harmonic transition-state theory on r2SCAN+rVV10//rev-vdW-DF2 predicts that the reaction Hf(NH3)(Cp)* → Hf(NH3)* + (Cp)* on Hf/N-terminated HfN(100) (remark: the same calculation in rev-vdW-DF2 missed its lab check on barriers; only an estimate, as no saddle converged) has a log10 of the forward rate constant in s⁻¹ at 200 °C of -5.3, a log10 of the forward rate constant in s⁻¹ at 300 °C of -2.0, a log10 of the forward rate constant in s⁻¹ at 400 °C of 0.3 and a log10 of the site-normalized backward rate constant in s⁻¹ at unit coverages, 300 °C of 1.9.
LAK on r2SCAN geometries gives an O atom (bonded to 2 In and 1 Ga; 2.74 Å from the defect) at an O vacancy holding two H (charge 0; as two H on metals; the missing O was bonded to 2 In and 2 Ga; nearest metals In at 1.9 Å, Ga at 2.1 Å, In at 2.1 Å, Ga at 2.9 Å and Ga at 3.4 Å) in amorphous In-Ga-O with In:Ga = 2:1 (remark: such values missed their lab check; a learned potential made the glass; includes a lasting rearrangement of the glass) a ¹⁷O QCC (C_Q) of 2.80 MHz.
r2SCAN on HSE06 geometries predicts that a missing O atom next to a missing O atom in zircon-type O4SiZr (charge +1, spin 1/2, about C2v symmetry, nucleus: O with 1 Si at 1.63 Å and 2 Zr at 2.16 to 2.24 Å, 3.52 Å from the atom with the most spin, mean of 4 alike) (remark: in a test radical the isotropic part was over 25% off the all-electron value) has a ¹⁷O Fermi contact term of -3.87 MHz and a ¹⁷O anisotropic HFCC A_aniso (A∥ = A_iso + 2A_aniso) of -1.71 MHz.
HSE06 on r2SCAN geometries gives a Zn atom (bonded to 4 O at 1.95 to 1.98 Å) in amorphous In-Zn-O with In:Zn = 1:2 (no defects, quench #4) (remark: such values missed their lab check; a learned potential made the glass) a ⁶⁷Zn C_Q of -10.3 MHz.